Q: What does r2SCAN+D3(BJ)-ATM give for BaCdOPo in P63mc?
A: The hole effective mass m_h* harmonically averaged over directions is 0.260 m_e.

Q: What does vdW-DF3-opt1 give for the hafnium zirconium tin sulfide HfZrSnS6 in Cm?
A: The hole effective mass m_h* harmonically averaged over directions is 0.663 m_e and the energy of mixing ΔE_mix (reference states: Zr2SnS6 and Hf2SnS6, both in space group C2/m) is 0.191 meV/atom.

Task: estimate the HSE06 hybrid DFT result for Ba4Te3O in Pm-3m.
Answer: hole effective mass m_h* harmonically averaged over directions 1.269 m_e

Q: What does mTASK give for the magnesium zinc selenide MgZnSe2 in P3m1?
A: The hole effective mass m_h* harmonically averaged over directions is 0.499 m_e.

Task: estimate the DFT-LDA result for Al4SnSiSe2 in I-4.
Answer: hole effective mass m_h* harmonically averaged over directions 0.465 m_e and energy of mixing ΔE_mix (reference states: Al2SiSe and Al2SnSe, both in space group I-42d) 10.93 meV/atom

Task: estimate the rev-vdW-DF2 result for Cs4SnPbSb4 in I222 (remark: doubtful: the gap is so narrow that the bands may be inverted).
Answer: hole effective mass m_h* harmonically averaged over directions 0.690 m_e

Q: What does DFT-LDA give for LaFBrI in R3m?
A: The hole effective mass m_h* harmonically averaged over directions is 0.766 m_e.

Task: estimate the DFT (PBEsol) result for PbCuAgGeS3Se in P1.
Answer: hole effective mass m_h* harmonically averaged over directions 1.024 m_e, G_H 16.02 GPa, Hill-averaged Young's modulus 41.66 GPa, ν_H 0.300 and longitudinal wave velocity of the polycrystalline aggregate 3.081 km/s

Task: estimate the r2SCAN meta-GGA result for Sr2SbCl in R-3m.
Answer: hole effective mass m_h* harmonically averaged over directions 0.553 m_e

Q: What does v2-sregTM give for Ge4SSeTe2 in R-3m (remark: doubtful)?
A: The hole effective mass m_h* harmonically averaged over directions is 0.032 m_e.

Q: What does AM05 give for SrCaCdTeO6 in Cm?
A: The hole effective mass m_h* harmonically averaged over directions is 1.489 m_e.

Q: What does DFT (PBEsol) give for ZnTlAlS3Te in P1?
A: The hole effective mass m_h* harmonically averaged over directions is 0.232 m_e, the G_H is 18.67 GPa, the Hill-averaged Young's modulus is 48.39 GPa, the ω_max(Γ) of the simulation cell is 420.2 1/cm, the ν_H is 0.296 and the longitudinal wave velocity of the polycrystalline aggregate is 3.585 km/s.

Task: estimate the DFT (PBEsol) result for SrGe4O9 in C2 (remark: doubtful).
Answer: hole effective mass m_h* harmonically averaged over directions 3.543 m_e

Q: What does r2SCAN meta-GGA give for BaLaAuS3 in Cmcm?
A: The hole effective mass m_h* harmonically averaged over directions is 0.646 m_e.

Task: estimate the r2SCAN meta-GGA result for cadmium gallium oxide (CdGa2O4) in P-42m (remark: doubtful).
Answer: hole effective mass m_h* harmonically averaged over directions 0.852 m_e

Q: What does MS1 give for SrBa2Br5Cl in Cm (remark: doubtful)?
A: The hole effective mass m_h* harmonically averaged over directions is 1.018 m_e.

Task: estimate the DFT (PBEsol) result for the cadmium mercury zinc sulfide CdHg2ZnS4 in Amm2 (remark: doubtful: the gap is so narrow that the bands may be inverted).
Answer: hole effective mass m_h* harmonically averaged over directions 0.118 m_e

Task: estimate the r2SCAN meta-GGA result for the rubidium lithium rhodium bromide Rb2LiRhBr6 in P-3m1 (remark: doubtful).
Answer: hole effective mass m_h* harmonically averaged over directions 2.580 m_e

Q: What does r2SCAN meta-GGA give for SnGeSi4 in I-4m2?
A: The hole effective mass m_h* harmonically averaged over directions is 0.165 m_e.

Task: estimate the DFT (PBEsol) result for Ba3Sc2Cu2O5S2 in I4/mmm.
Answer: hole effective mass m_h* harmonically averaged over directions 1.091 m_e, G_H 49.51 GPa, Hill-averaged Young's modulus 126.7 GPa, elastic modulus C11 176.7 GPa and elastic modulus C12 92.67 GPa

Q: What does DFT (PBEsol) give for the strontium copper indium sulfide SrCuInS3 in Cmcm (remark: doubtful)?
A: The hole effective mass m_h* harmonically averaged over directions is 0.746 m_e.

Task: estimate the DFT-LDA result for the gold tantalum telluride Au3TaTe4 in P-43m.
Answer: hole effective mass m_h* harmonically averaged over directions 0.267 m_e, G_H 18.54 GPa, Hill-averaged Young's modulus 46.99 GPa, elastic modulus C11 61.47 GPa and elastic modulus C12 19.76 GPa

Task: estimate the HLE17 result for silver metaborate (AgBO2) in I-42d.
Answer: hole effective mass m_h* harmonically averaged over directions 2.352 m_e

Task: estimate the DFT (PBEsol) result for sodium digermanate (Na2Ge2O5) in C2/m (remark: doubtful).
Answer: hole effective mass m_h* harmonically averaged over directions 2.684 m_e